{"compound": "Ti3WRu2 intermetallic", "space_group": "P4/mmm, no. 123", "method": "PET-OMAD-S (machine-learned potential)", "formation energy [eV/atom]": -0.49}
{"compound": "V4Mo5 intermetallic", "space_group": "I4/mmm, no. 139", "method": "vdW-DF-cx", "remark": "doubtful: it includes the strain energy of another functional's geometry", "formation energy [eV/atom]": -0.13}
{"compound": "Fr2ZnCdSbAs", "space_group": "Cm, no. 8", "method": "DFT (r2SCAN)", "formation energy [eV/atom]": -0.45}
{"compound": "FeCo3Pt4Ni6 intermetallic", "space_group": "Pm, no. 6", "method": "hybrid DFT (HSE06)", "remark": "doubtful: it includes the strain energy of another functional's geometry", "formation energy [eV/atom]": -0.20}
{"compound": "Rh3Sn4 intermetallic", "space_group": "R-3m, no. 166", "method": "DFT (PBEsol)", "formation energy [eV/atom]": -0.42}
{"compound": "Ti6C3O2", "space_group": "C2/m, no. 12", "method": "DFT (r2SCAN)", "formation energy [eV/atom]": -1.72}
{"compound": "Cd2GeAs4", "space_group": "Pnma, no. 62", "method": "r2SCAN+rVV10", "formation energy [eV/atom]": -0.13}
{"compound": "lanthanum lutetium gallium oxide LaLuGa2O6", "space_group": "R32, no. 155", "method": "hybrid DFT (HSE06)", "formation energy [eV/atom]": -2.74}
{"compound": "BeZnSi2P4", "space_group": "Ama2, no. 40", "method": "PET-OMat-S (machine-learned potential)", "formation energy [eV/atom]": -0.29}
{"compound": "SnAgAuInBi", "space_group": "P3m1, no. 156", "method": "vdW-DF3-opt2", "remark": "doubtful: it includes the strain energy of another functional's geometry", "formation energy [eV/atom]": 0.11}
{"compound": "Cu2B2S2TeSe", "space_group": "C2, no. 5", "method": "DFT (PBEsol)", "formation energy [eV/atom]": -0.16}
{"compound": "Cs4SrCaMg2Bi4", "space_group": "I-42m, no. 121", "method": "MS1", "remark": "doubtful: it includes the strain energy of another functional's geometry", "formation energy [eV/atom]": -0.61}